First-principles data

Formula & Space group & Theory & Calculated band gap [eV] \\
\hline
USr$_{2}$K$_{2}$O$_{6}$ & C2/m & HSE & 4.26 \\
Ti$_{2}$O & Cmcm & HSE & 0.00 \\